formula & symmetry & case & theory & result \\
\hline
BaMoO3 & P63/mmc & neutral Ba vacancy (site 1 of 2), 40-atom cell & optPBE-vdW & D(E) averaged from about 0.4 eV below to about 0.4 eV above E$_{F}$ 0.391 states/eV per atom \\
W$_{3}$B$_{2}$ & P4/mbm & - & DFT (r2SCAN) & D(E) averaged from about 0.4 eV below to about 0.4 eV above E$_{F}$ 0.410 states/eV per atom \\
Ta$_{2}$CN & P$\bar{6}$m2 & neutral B at an interstitial site, calculated in a cell of 32 atoms & revTPSS & D(E) averaged from about 0.4 eV below to about 0.4 eV above E$_{F}$ 0.389 states/eV per atom \\
C15 YbPt$_{2}$ & - & - & v2-sregTM & D(E) averaged from about 0.4 eV below to about 0.4 eV above E$_{F}$ 0.588 states/eV per atom \\
Ba$_{2}$Ag$_{4}$Sn$_{3}$Bi & P$\bar{4}$m2 & neutral antisite Ag on the Sn sublattice (5-fold site), calculated in a cell of 30 atoms & hybrid DFT (HSE06) & D(E) averaged from about 0.4 eV below to about 0.4 eV above E$_{F}$ 0.376 states/eV per atom \\
β-Mn-type Mo$_{3}$Al$_{2}$C & - & Cr substituting for Mo, sublattice concentration 1/12 & OFR2 & D(E) averaged from about 0.4 eV below to about 0.4 eV above E$_{F}$ 0.626 states/eV per atom; DOS spin polarization near E$_{F}$ 6.31 %; net μ$_{spin}$ per cell 2.056 μB; largest local spin magnetic moment μ$_{spin}$ 1.945 μB \\
FePd5Sb & P4/mmm & - & TM & D(E) averaged from about 0.4 eV below to about 0.4 eV above E$_{F}$ 0.464 states/eV per atom; largest local spin magnetic moment μ$_{spin}$ 3.396 μB \\
Mo2V2S5Te3 & P3m1 & - & DFT (r2SCAN) & D(E) averaged from about 0.4 eV below to about 0.4 eV above E$_{F}$ 0.314 states/eV per atom; DOS spin polarization near E$_{F}$ -2.03 %; largest local spin magnetic moment μ$_{spin}$ 1.150 μB \\
Zr$_{5}$Si$_{3}$ & Fmmm & Mo substituting for Zr (14-fold site), sublattice concentration 1/20 & DFT-PBEsol & D(E) averaged from about 0.4 eV below to about 0.4 eV above E$_{F}$ 0.870 states/eV per atom \\
La$_{2}$AlSi & Pmc2$_{1}$ & Ge substituting for Si, sublattice concentration 1/8 & GAM & D(E) averaged from about 0.4 eV below to about 0.4 eV above E$_{F}$ 1.062 states/eV per atom \\
La$_{2}$Ru$_{3}$Fe & R$\bar{3}$m & neutral Ru vacancy, calculated in a cell of 24 atoms & hybrid DFT (HSE06) & D(E) averaged from about 0.4 eV below to about 0.4 eV above E$_{F}$ 0.569 states/eV per atom; DOS spin polarization near E$_{F}$ -16.55 %; net μ$_{spin}$ per cell 10.28 μB; largest local spin magnetic moment μ$_{spin}$ 3.257 μB \\
Sc$_{6}$P$_{3}$As$_{2}$Sb & C2/m & neutral Sc vacancy (next to 2 As, 3 P and 1 Sb), calculated in a cell of 36 atoms & HSEsol & D(E) averaged from about 0.4 eV below to about 0.4 eV above E$_{F}$ 0.198 states/eV per atom \\
WPO$_{4}$F & C2/c & neutral O vacancy (site 1 of 2), calculated in a cell of 28 atoms & DFT (r2SCAN) & D(E) averaged from about 0.4 eV below to about 0.4 eV above E$_{F}$ 0.446 states/eV per atom \\
Ag2RhI6 & R-3 & - & HSE06+D3(BJ) & D(E) averaged from about 0.4 eV below to about 0.4 eV above E$_{F}$ 0.713 states/eV per atom \\
Sn$_{3}$Ge$_{4}$ & P1 & In substituting for Sn (site 2 of 6), sublattice concentration 1/12 & DFT (LDA) & D(E) averaged from about 0.4 eV below to about 0.4 eV above E$_{F}$ 0.149 states/eV per atom \\
CaGa$_{3}$Al & I4mm & - & DFT (r2SCAN) & D(E) averaged from about 0.4 eV below to about 0.4 eV above E$_{F}$ 0.203 states/eV per atom \\
SrIrIn6 & Pmma & - & vdW-DF3-opt2 & D(E) averaged from about 0.4 eV below to about 0.4 eV above E$_{F}$ 0.342 states/eV per atom \\
PdCr$_{2}$Te$_{4}$ & I4$_{1}$/amd & - & DFT-PBEsol & D(E) averaged from about 0.4 eV below to about 0.4 eV above E$_{F}$ 0.532 states/eV per atom; DOS spin polarization near E$_{F}$ 19.85 %; largest local spin magnetic moment μ$_{spin}$ 2.860 μB \\
SrLa$_{2}$Bi$_{9}$ & P4/mmm & Mg substituting for Bi (site 2 of 4), sublattice concentration 1/18 & AM05 & D(E) averaged from about 0.4 eV below to about 0.4 eV above E$_{F}$ 0.507 states/eV per atom \\
TaMoC$_{2}$ & P$\bar{3}$m1 & - & DFT (r2SCAN) & D(E) averaged from about 0.4 eV below to about 0.4 eV above E$_{F}$ 0.567 states/eV per atom \\
LiPtIn$_{2}$ & Fm$\bar{3}$m & - & DFT (LDA) & D(E) averaged from about 0.4 eV below to about 0.4 eV above E$_{F}$ 0.239 states/eV per atom \\
CrZn$_{6}$ & I4/mmm & In substituting for Zn (site 1 of 2), sublattice concentration 1/24 & HSEsol & D(E) averaged from about 0.4 eV below to about 0.4 eV above E$_{F}$ 0.258 states/eV per atom; net μ$_{spin}$ per cell 0.093 μB; largest local spin magnetic moment μ$_{spin}$ 3.328 μB \\
Zr$_{3}$AlC$_{2}$ MAX phase & P6$_{3}$/mmc & In substituting for Zr (6-fold site), sublattice concentration 1/18 & DFT (LDA) & D(E) averaged from about 0.4 eV below to about 0.4 eV above E$_{F}$ 0.335 states/eV per atom \\
Ti$_{5}$GaSb$_{2}$ & I4/mcm & neutral Ga vacancy, calculated in a cell of 32 atoms & DFT (LDA) & D(E) averaged from about 0.4 eV below to about 0.4 eV above E$_{F}$ 1.087 states/eV per atom \\
Y5Sb3 & P63/mcm & - & SOGGA11 & D(E) averaged from about 0.4 eV below to about 0.4 eV above E$_{F}$ 0.827 states/eV per atom \\
Y$_{4}$Se$_{3}$O$_{2}$ & C2/m & - & SCAN+rVV10 & D(E) averaged from about 0.4 eV below to about 0.4 eV above E$_{F}$ 0.310 states/eV per atom \\
Pt$_{2}$Sn$_{3}$ & R$\bar{3}$c & Pb substituting for Sn, sublattice concentration 1/18 & optB86b-vdW & D(E) averaged from about 0.4 eV below to about 0.4 eV above E$_{F}$ 0.438 states/eV per atom \\
Ta$_{3}$In$_{2}$Se$_{6}$ & R32 & - & DFT (r2SCAN) & D(E) averaged from about 0.4 eV below to about 0.4 eV above E$_{F}$ 0.305 states/eV per atom \\
Pt$_{3}$In & C2/m & - & BLYP & D(E) averaged from about 0.4 eV below to about 0.4 eV above E$_{F}$ 0.603 states/eV per atom \\
CuIn4AlO8 & F-43m & neutral Cu-on-In antisite, 28-atom cell & DFT-PBEsol & D(E) averaged from about 0.4 eV below to about 0.4 eV above E$_{F}$ 0.310 states/eV per atom; DOS spin polarization near E$_{F}$ -52.59 %; net μ$_{spin}$ per cell 2.048 μB; largest local spin magnetic moment μ$_{spin}$ 0.535 μB \\
Fe$_{3}$PtN & Pm$\bar{3}$m & - & DFT (r2SCAN) & D(E) averaged from about 0.4 eV below to about 0.4 eV above E$_{F}$ 0.696 states/eV per atom; DOS spin polarization near E$_{F}$ -75.44 %; G$_{Hill}$ 73.63 GPa; isotropic Young's modulus in the Voigt–Reuss–Hill (VRH) scheme 198.7 GPa; elastic tensor component C$_{11}$ 335.6 GPa; elastic tensor component C$_{12}$ 161.0 GPa \\
Sc$_{5}$Si$_{3}$ & P6$_{3}$/mcm & Zr substituting for Sc (8-fold site), sublattice concentration 1/30 & MS1 & D(E) averaged from about 0.4 eV below to about 0.4 eV above E$_{F}$ 0.588 states/eV per atom \\